Calculated properties

[r2SCAN meta-GGA] CoPt(001) surface [P2/m, monoclinic], 12.9 Å thick: total magnetic moment per atom = 1.14 Bohr magnetons per atom